## NaN3(01-12)/InSe(0001) [P6_3/mmc] interface
r²SCAN+rVV10 results
work of separation: 0.232 J/m²
shortest distance across: 3.18 Å
interface dipole: 0.00645 eV